Calculated properties

compound	space group	theory	result
Ce2Co3Ge5	Ibam, no. 72	DFT-r2SCAN	bulk modulus 107 GPa
La3Ag9Zn2	Immm	DFT-r2SCAN	volume 21.6 Å³/atom
TbAl2Si2	P-3m1, no. 164	DFT-r2SCAN	electrons per atom (filled shells, Tb 5d) 2.3; band centre from the Fermi level (filled shells, Tb 5d) -3.06 eV; electrons per atom (filled shells, Al 3p) 1.9; band centre from the Fermi level (filled shells, Al 3p) -5.04 eV; electrons per atom (filled shells, Si 3p) 3.2; band centre from the Fermi level (filled shells, Si 3p) -3.57 eV
ScZrRhZn	P4mm	DFT-r2SCAN	interband ε2 (0.5 eV) 31; interband ε2 (0.75 eV) 28; interband ε2 (1 eV) 32; interband ε2 (1.25 eV) 37; interband ε2 (1.5 eV) 26; interband ε2 (2 eV) 21